crystal; case; functional; remark; molecular adsorption energy (negative if bound) [eV]
pristine TiN(100); "MoO2Cl2 adsorbed on a full inhibitor layer of methanesulfonic acid (bound by MeSO3H → CH3SO3* + ½ H2; 5.6 per nm²), 1.78 nm² periodic slab model"; rev-vdW-DF2//r2SCAN+rVV10; "not checked against measurements; its electronic state is in doubt"; -0.35
bare Ru(0001) slab; Si(NCO)4 adsorbed, 1.01 nm² periodic slab model; optB88-vdW//r2SCAN+rVV10; not checked against measurements; -2.28
bare W(110) slab; "tris(dimethylamino)silane adsorbed on a full inhibitor layer of aniline (bound by aniline → C6H6N* + ½ H2; 2.7 per nm²), less one molecule per cell,, 1.48 nm² periodic slab model"; optB88-vdW//r2SCAN+rVV10; not checked against measurements; -1.18